Calculated properties

Compound; Case; Theory; Remark; Result
clean (0001) face of Al₂O₃ in the alpha phase; "surface Al atom (bonded to 3 O, and to F of the adsorbate; 0.4 Å above the adsorbate-free surface's top heavy atom) beside intact adsorbed BF3, coverage 0.73 per nm²"; r2SCAN ΔSCF on r2SCAN+rVV10 geometries; "its lab check passed, but had no case like this; partly dissociated, with a bond stretched by over 18%"; "ΔBE(Al 2p3/2) vs. the substrate peak 0.56 eV; Al 2p3/2 CLS in the initial-state approximation, relative to the substrate peak -0.02 eV; final-state contribution to the Al 2p3/2 core-level shift relative to the substrate peak 0.58 eV"
hydroxylated α-cristobalite SiO₂(101) (single silanols, 4.9 OH/nm²); "Al atom (in C4H10AlO4; bonded to O and C, and to 2 O of the surface) of the adsorbed product of the step O-AlMe(OiPr)* + O3 → O-AlMe(OCMe2-OOOH)* (earlier: AlMe2(OiPr) monomer binds at O-H and loses Me as CH4), coverage 0.61 per nm²"; r2SCAN ΔSCF on r2SCAN+rVV10 geometries; "not checked against measurements; the product may have lower forms"; "Al 2p3/2 binding energy shift vs. gaseous dimethylaluminum isopropoxide (reference Al bonded to O and 2 C) 0.11 eV; initial-state part of the Al 2p3/2 shift (relative to Al bonded to O and 2 C in gaseous AlMe2(OiPr)) 0.71 eV; final-state (screening) part of the Al 2p3/2 shift (relative to Al bonded to O and 2 C in gaseous AlMe2(OiPr)) -0.60 eV"
gaseous chlorodimethylaluminium (AlMe2Cl); Al atom (bonded to 2 C and Cl), isolated molecule; HSE06 ΔSCF on r2SCAN+rVV10 geometries; its lab check passed, but lacked some of these elements; Al 2p3/2 core-level shift with respect to Al bound to 3 Cl atoms in gaseous AlCl₃ -2.20 eV
clean (101̄0)-oriented AlN surface; "surface Al atom (bonded to 3 N, and to S of the adsorbate; level with the adsorbate-free surface's top heavy atom; Al-N 1.85 to 1.91 Å, Al-adsorbate S 2.39 Å) beside reacted EtSH (split into C2H5S (on Al) and H (on N)), coverage 1.08 per nm²"; PBEsol ΔSCF on r2SCAN+rVV10 geometries; "its lab check passed, but had no case like this; other products may be lower"; ΔBE(Al 2p3/2) vs. the substrate peak 0.85 eV
clean (110)-oriented RuAl surface; "surface Al atom (bonded to 6 Ru and 3 Al, and to F of the adsorbate; 0.1 Å above the adsorbate-free surface's top heavy atom) beside intact adsorbed TaF5, coverage 1.00 per nm²"; RPBE ΔSCF on r2SCAN+rVV10 geometries; its lab check passed, but had no case like this; ΔBE(Al 2p3/2) vs. the substrate peak 0.73 eV
bare NiAl(110); "surface Al atom (bonded to 6 Ni and 4 Al, and to Ga of the adsorbate; level with the adsorbate-free surface's top heavy atom) beside reacted GaEt3 (split into C4H10Ga (on Al and Ni) and C2H5 (on Al and Ni)), coverage 1.08 per nm²"; RPBE ΔSCF on r2SCAN+rVV10 geometries; "its lab check passed, but had no case like this; other products may be lower"; ΔBE(Al 2p3/2) vs. the substrate peak 0.07 eV
O(2×2)/Ru(0001) surface with hcp-site O at 1/4 ML coverage; Al atom (bonded to 2 C and Cl, and to O of the surface) of intact adsorbed AlMe2Cl, coverage 0.99 per nm²; RPBE ΔSCF on r2SCAN+rVV10 geometries; not checked against measurements; Al 2p3/2 core-level shift (CLS) referenced to Al coordinated by 2 C and Cl in the free AlMe2Cl molecule, aligned to the vacuum level by adding the adsorbate-free surface's work function -2.40 eV